Calculations on S-decorated O vacancy near the interface of amorphous Al2O3 on amorphous InGaZnO4 (0.7 Å from interface 2 on the amorphous InGaZnO4 side) with r2SCAN meta-GGA (remark: one site in one model; the glass itself may hold the carrier; the passivant doesn't stay bonded at the defect; includes a wider rearrangement of the stack; an unsure charge correction; its depth differs with its charge; the same calculation in HSE06 missed its lab check) yield a transition level above valence band of amorphous InGaZnO4 (+6/0) of 1.32 eV.
Calculations on substitutional N on an O site near the amorphous SiO2/amorphous InGaZnO4 interface (at a depth of 0.8 Å in amorphous InGaZnO4 from interface 1, with 1 Ga, 1 In and 1 Si nearest neighbors) with TASK (remark: one site in one model; a metastable level in HSE06; includes a wider rearrangement of the stack; not converged with the cell's size; an unsure charge correction; the same calculation in HSE06 missed its lab check) yield a transition level above valence band of amorphous InGaZnO4 (+5/0) of 1.26 eV.